{"compound": "HgGeTe2", "space_group": "R-3m", "method": "the relaxation of a second structure type (r2SCAN+rVV10)", "DFT energy gap change ΔE_g (initial phase → chalcopyrite) [eV]": 0.15, "relative volume change on going to the chalcopyrite phase [%]": 33.3}
{"compound": "HgAuTe2", "space_group": "R-3m, no. 166", "method": "the relaxation of a second structure type (r2SCAN+rVV10)", "DFT energy gap change ΔE_g (initial phase → chalcopyrite) [eV]": 0.00, "relative volume change on going to the chalcopyrite phase [%]": 24.5}